DFT results

monoclinic HfO₂ was studied in PBE (remark: doubtful), where its minimum nearest-neighbour distance for Hf equals 2.045 Å.